Crystal & Theory & Remark & Result \\
\hline
isolated Cr atom on suspended single-layer h-BN containing a V_B, strained 4% biaxially in tension & HSE06+rVV10 on r2SCAN+rVV10 geometries & not checked against measurements; leaving the opening costs more & barrier to pass through the sheet from where it lands 0.64 eV \\
single Ag adatom on a free-standing pristine 1T-SnS2 monolayer & rev-vdW-DF2 on r2SCAN+rVV10 geometries & not checked against measurements & barrier to pass through the sheet from where it lands 2.52 eV \\
Hf single atom on divacancy-defective freestanding h-BN monolayer & rev-vdW-DF2 on r2SCAN+rVV10 geometries & not checked against measurements; leaving the opening costs more & barrier to pass through the sheet from where it lands 1.16 eV \\
one Mo atom on free-standing monolayer 1H-TaS2 with two S vacancies, one in each face and as close as they can be & r2SCAN+rVV10 on rev-vdW-DF2 geometries & not checked against measurements; noisy, as this method makes the sheet falsely magnetic & barrier to pass through the sheet from where it lands 2.56 eV \\
lone Pt atom on a substrate-free h-BN monolayer having a single vacancy at an B site & rev-vdW-DF2 on r2SCAN+rVV10 geometries & not checked against measurements; leaving the opening costs more & barrier to pass through the sheet from where it lands 1.35 eV \\
Au adatom on a free-standing 1H-TaS2 monolayer containing a single top-layer S vacancy & rev-vdW-DF2 & not checked against measurements & barrier to pass through the sheet from where it lands (from above) 4.15 eV; barrier to pass through the sheet from where it lands (from below) 4.15 eV \\
one Pd atom on free-standing single-layer h-BN with a tetravacancy (one N and its three neighbours) where O replaces each of the 6 rim atoms & r2SCAN+rVV10 & not checked against measurements & barrier to pass through the sheet from where it lands 0.05 eV \\
isolated W atom on suspended pristine graphene & r2SCAN+rVV10 & not checked against measurements; assumes that the spin changes freely & barrier to pass through the sheet from where it lands 5.72 eV \\
one Co atom on free-standing pristine hexagonal bilayer SiO2 & HSE06+rVV10 on r2SCAN+rVV10 geometries & not checked against measurements & barrier to pass through the sheet from where it lands 0.00 eV; barrier to pass through the sheet from its deepest site 0.06 eV \\
isolated Ru atom on suspended single-layer h-BN containing a V_B, strained 2% biaxially in tension & r2SCAN+rVV10 & not checked against measurements; leaving the opening costs more & barrier to pass through the sheet from where it lands 1.58 eV \\
single Pd adatom on a free-standing pristine 1T-HfS2 monolayer & rev-vdW-DF2 on r2SCAN+rVV10 geometries & not checked against measurements; may not be converged & barrier to pass through the sheet from where it lands 2.61 eV \\
single Nb adatom on a free-standing pristine 1T-PtSe2 monolayer & HSE06+rVV10 on r2SCAN+rVV10 geometries & not checked against measurements; may not be converged & barrier to pass through the sheet from where it lands 1.21 eV \\
lone iridium atom on a free-standing one-layer 1H-MoTe2 membrane with one vacant Te column (two Te atoms missing) & RPBE on r2SCAN+rVV10 geometries & not checked against measurements; leaving the opening costs more & barrier to pass through the sheet from where it lands 0.18 eV \\
single Mg atom on freestanding 1T-PtSe2 monolayer with two Se vacancies at nearest sites on opposite faces & rev-vdW-DF2 on r2SCAN+rVV10 geometries & not checked against measurements; leaving the opening costs more & barrier to pass through the sheet from where it lands 1.05 eV \\
one Zn atom on free-standing graphene bearing a double vacancy with 4 rim substitutions alternating between N and O & r2SCAN+rVV10 & not checked against measurements; a trap on the path costs more to leave; leaving the opening costs more; this method shows no barrier at that structure & barrier to pass through the sheet from where it lands -0.02 eV \\
one V atom on a free-standing 1H-WSe2 sheet with an isolated W vacancy & RPBE on r2SCAN+rVV10 geometries & not checked against measurements; a trap on the path costs more to leave; from below, a trap on the path costs more to leave; leaving the opening costs more & barrier to pass through the sheet from where it lands (from above) 0.01 eV; barrier to pass through the sheet from where it lands (from below) 0.00 eV \\
lone cobalt atom on a free-standing one-layer 1H-WSe2 membrane with one vacant Se column (two Se atoms missing) & RPBE on r2SCAN+rVV10 geometries & not checked against measurements & barrier to pass through the sheet from where it lands 1.68 eV \\
one Sb atom on free-standing graphene with a divacancy rebuilt as three pentagons and three heptagons & r2SCAN+rVV10 & not checked against measurements; assumes that the spin changes freely & barrier to pass through the sheet from where it lands 6.00 eV \\
Ir single atom on free-standing 1H-phase MoS2 monolayer with one Nb dopant occupying one Mo site & HSE06+rVV10 on r2SCAN+rVV10 geometries & not checked against measurements; assumes that the spin changes freely & barrier to pass through the sheet from where it lands 2.82 eV \\
one Sr atom on free-standing pristine monolayer 1T-TiS2 & r2SCAN+rVV10 & not checked against measurements & barrier to pass through the sheet from where it lands 5.24 eV \\
1T-HfS2 monolayer, free-standing, with one top-side S point vacancy and one Ir atom & r2SCAN+rVV10 & not checked against measurements & barrier to pass through the sheet from where it lands (from above) 1.73 eV; barrier to pass through the sheet from where it lands (from below) 1.56 eV \\
individual Mo atom on a free-standing 1H-WSe2 membrane with a defect cut from its upper face by removing one W and three Se atoms bonded to it & RPBE on r2SCAN+rVV10 geometries & not checked against measurements; a trap on the path costs more to leave; leaving the opening costs more & barrier to pass through the sheet from where it lands (from above) 0.87 eV; barrier to pass through the sheet from where it lands (from below) 0.20 eV \\
Pd on free-standing pristine 1L 1H-MoS2 under +2% biaxial strain (tensile) & rev-vdW-DF2 on r2SCAN+rVV10 geometries & not checked against measurements & barrier to pass through the sheet from where it lands 4.21 eV \\
one Ag atom on suspended single-layer h-BN with a 21.8° tilt GB made of 5-7 rings, B-B bonded & HSE06+rVV10 on r2SCAN+rVV10 geometries & not checked against measurements & barrier to pass through the sheet from where it lands (from above) 5.85 eV; barrier to pass through the sheet from where it lands (from below) 5.63 eV \\
lone Sb atom on a substrate-free h-BN monolayer having a single vacancy at an B site & RPBE on r2SCAN+rVV10 geometries & not checked against measurements; the top is a crossing of two electronic states; leaving the opening costs more & barrier to pass through the sheet from where it lands 6.15 eV \\
one Ga adatom on unsupported monolayer graphene bearing a divacancy in the 555-777 configuration & RPBE on r2SCAN+rVV10 geometries & not checked against measurements & barrier to pass through the sheet from where it lands 5.72 eV \\
one Pt atom on free-standing pristine graphene, at 2% biaxial tension & rev-vdW-DF2 on r2SCAN+rVV10 geometries & not checked against measurements; assumes that the spin changes freely & barrier to pass through the sheet from where it lands 8.68 eV \\
one Hf atom on free-standing monolayer 1H-TaS2 with one Ta vacancy & r2SCAN+rVV10 on rev-vdW-DF2 geometries & not checked against measurements; a trap on the path costs more to leave; leaving the opening costs more; noisy, as this method makes the sheet falsely magnetic & barrier to pass through the sheet from where it lands 0.03 eV \\
single Ti atom on freestanding 1H-MoS2 monolayer with two adjacent S column vacancies (four S atoms missing) & HSE06+rVV10 on r2SCAN+rVV10 geometries & not checked against measurements; leaving the opening costs more & barrier to pass through the sheet from where it lands 1.90 eV \\
Ag on free-standing graphene with an N_4 divacancy (N substituting rim carbons) & r2SCAN+rVV10 & not checked against measurements; leaving the opening costs more & barrier to pass through the sheet from where it lands 0.20 eV; barrier to pass through the sheet from its deepest site 0.24 eV \\
1T-PtSe2 monolayer, free-standing, with one top-side Se point vacancy and one In atom & HSE06+rVV10 on r2SCAN+rVV10 geometries & not checked against measurements; may not be converged; the highest hop lies on one face, not in the crossing & barrier to pass through the sheet from where it lands (from above) 1.64 eV; barrier to pass through the sheet from where it lands (from below) 1.00 eV; barrier to pass through the sheet from its deepest site 1.82 eV \\
single Mg atom on freestanding graphene containing a 21.8° tilt grain boundary composed of 5-7 rings & RPBE on r2SCAN+rVV10 geometries & not checked against measurements; assumes that the spin changes freely & barrier to pass through the sheet from where it lands 5.85 eV \\